Calculated properties

Within HSE06, Feᵢ in zinc oxide (charge state +3, 5 unpaired electrons) is found to have a minimum principal value of the onsite force-constant tensor Φ_ii of the iron atom of 15.1 eV/Å², an intermediate principal value of the onsite force-constant tensor Φ_ii of the iron atom of 18.8 eV/Å² and an on-site spring constant k_max of iron in the direction of greatest stiffness of 30.0 eV/Å².

Within PBEsol on r²SCAN geometries, one impact of a neutral 25 eV C atom on monolayer of MoS2 (incident along the normal, on a line that passes 1.44 Å from S at the top and 1.89 Å from S at the top, slab at 0 K, at the moment of the greatest force on the projectile) (remark: not checked against measurements; one trajectory, not a mean) is found to have a P.E. w.r.t. the resting slab and a non-interacting projectile of 0.64 eV.

A Zn atom (bonded to 4 O; to 5 O without the defect; 2.59 Å from the defect) at an O vacancy with one H 2.4 Å away (charge -1; as H on metal; the missing O was bonded to 2 In, 1 Ga and 1 Zn; the metals nearest to the vacant site are In at 1.5 Å, In at 1.8 Å, Zn at 2.6 Å, Ga at 2.9 Å and Zn at 3.7 Å) in amorphous multicomponent oxide with In, Ga and Zn cations in a mole ratio of 5:1:3 was studied in r2SCAN (remark: such values missed their lab check; a learned potential made the glass; it may ionize in a larger cell; metals trap two of the electrons, and in HSE06 such forms are almost never as stable as charge +1), where its C_Q(⁶⁷Zn) equals -24.6 MHz and its quadrupolar asymmetry parameter η_Q equals 0.72.

Fe_{Zn} in zinc-blende ZnS in F4̄3m was studied in r2SCAN, where its r_min(Fe–S), charge state q = +1 equals 2.30 Å, its Fe off-site displacement, q = +1 equals 0.02 Å, its r_min(Fe–S), charge state q = 0 equals 2.34 Å, its Fe off-site displacement, q = 0 equals 0.02 Å, its r_min(Fe–S), charge state q = -1 equals 2.32 Å and its Fe off-site displacement, q = -1 equals 0.01 Å.

An O atom (bonded to 1 In and 2 Ga at 1.89 to 2.03 Å) in amorphous indium-gallium oxide (2:1 In:Ga) (quenched sample no. 7, free of defects) was studied in LAK on r²SCAN geometries (remark: such values missed their lab check; a learned potential made the glass; the sign means little, as η is near 1), where its ¹⁷O quadrupolar coupling constant C_Q equals 3.96 MHz.

An In atom (bonded to 4 O and 1 H; to 6 O without the defect; 1.91 Å from the defect) at an O vacancy holding one H (charge +1; as H on metal; the missing O was bonded to 4 In; nearest metals In at 2.0 Å, In at 2.3 Å, In at 2.5 Å, In at 2.9 Å and Zn at 3.4 Å) in amorphous indium-zinc oxide (5:1 In:Zn) was studied in r2SCAN (remark: such values missed their lab check, which had only other elements; a learned potential made the glass), where its ¹¹⁵In nuclear quadrupole coupling constant (C_Q) equals 139 MHz and its quadrupolar asymmetry parameter η_Q equals 0.44.

the reaction WFCl₅(g) + e⁻ → WCl₅⁺(g) + F⁻(g) + e⁻ was studied in CCSD(T)//ωB97X-D3(BJ) (remark: not checked against measurements; some of this molecule's thresholds have a large triples correction), where its thermodynamic threshold energy at 0 K equals 9.01 eV.

Within r2SCAN, interstitial O in amorphous In-Ga-Zn oxide (In:Ga:Zn = 2:1:1) (charge -2, as an oxide ion, with O bonded to Ga at 1.86 Å, Zn at 2.04 Å, In at 2.15 Å, Zn at 2.28 Å) (remark: a learned potential made the glass) is found to have a highest local vibrational mode frequency of the defect (harmonic, frozen host) of 578 cm-1 and an AIM charge q(O) of that atom of -1.29 e.

OH adsorbed on the silicon-terminated (112) face of tetragonal WSi₂ already covered with 14.5 oxygen atoms per square nanometer (supercell area of 1.24 nm²) was studied in rev-vdW-DF2 (remark: the surface itself rearranges; the layer rearranges into a higher form than its reference, and a lower one may exist; the layer has a lower arrangement that the search missed; may include a further rebuilding of the surface), where its minimum adsorbate–surface O–Si distance equals 1.62 Å and its O–H bond distance in the adsorbate equals 0.97 Å.

A Ga atom (bonded to 4 O; 3.54 Å from the defect) at an O vacancy holding one H (charge -1; as H on metal; the missing O was bonded to 2 In and 2 Zn; nearest metals Zn at 1.8 Å, Zn at 1.9 Å, In at 2.4 Å, In at 3.1 Å and Zn at 3.5 Å) in amorphous In-Ga-Zn oxide (In:Ga:Zn = 2:1:3) was studied in r2SCAN (remark: such values missed their lab check; a learned potential made the glass; the structure isn't a minimum in HSE06; it may ionize in a larger cell; metals trap two of the electrons, and in HSE06 such forms are almost never as stable as charge +1), where its quadrupole interaction constant C_Q of the ⁷¹Ga nucleus equals 8.6 MHz and its quadrupolar asymmetry parameter η_Q equals 0.73.

the 180-degree domain wall lying in (010) in ferroelectric Pca21 Hf₀.₆₂₅Zr₀.₃₇₅O₂ (tetragonal pattern in antiphase across the wall, in-register polar layers, local Pbca (space group 61) arrangement, 168-site random-alloy model, one configuration only) was studied in HSE06 on r²SCAN+rVV10 geometries (remark: not checked against measurements), where its DW energy equals -14 mJ/m².

The reaction Si-O + H2 → Si-H + H-O of one molecule with one Si-O bond in amorphous MgSiO3 (at one 1.65 Å bond picked for a low transition state, with the attacked Si bonded to 4 O, and the leaving O to 1 Si and 2 Mg at angles of 93° and 113° to the bond) was studied in r²SCAN+rVV10 (remark: not checked against measurements; a learned potential made the glass; the search is unsure in glasses with a metal), where its energy of the pre-reaction complex relative to the gas-phase molecule and the bare glass equals 0.10 eV.